| Compound | Symmetry | System | Functional | Result |
|---|---|---|---|---|
| Zr3Ti6CN2 | #12 | +1.6% (001) biaxial strain | DFT (r2SCAN) | electronic density of states near the Fermi level (within about 0.4 eV) 0.663 states/eV per atom; elastic strain energy 7.015 meV atom⁻¹; half-trace of the in-plane stress tensor (compression negative) 4.390 GPa |
| ordered Hf0.5Ti0.5Ag | #99 | - | DFT (PBEsol) | direction-averaged ρλ 13.26 10⁻¹⁶ Ω m²; in-plane ρλ product 11.71 10⁻¹⁶ Ω m²; ρ0 × λ (∥ c) 18.00 10⁻¹⁶ Ω m²; Hill-averaged Poisson ratio 0.311; longitudinal sound velocity vl (polycrystalline) 4.475 km/s; shear sound speed (polycrystalline) 2.345 km/s |
| LaNiZnGe2 | #119 | lattice parameters set to LaPdZnGe2 values | DFT (r2SCAN) | ρ(300 K) 38 μΩ cm |
| TaMoN | P4/nmm | - | DFT (r2SCAN) | elastic stiffness constant C33 525.8 GPa; elastic stiffness constant C44 148.7 GPa; Hill-averaged Poisson ratio 0.266; longitudinal sound velocity vl (polycrystalline) 6.566 km/s; shear sound speed (polycrystalline) 3.710 km/s; θD from elastic constants 530.9 K |